Computed values

The (11-20) facet of hexagonal As1 Ni1 P1 Zr2 [#194] (t_film = 3.8 Å) was studied in PBEsol+DMFT, where its largest lasting magnetic moment of any d shell in the paramagnetic regime equals 0.089 Bohr magnetons, its maximum equal-time d-shell moment equals 1.001 Bohr magnetons and its quasiparticle mass enhancement factor m*/mb equals 1.094.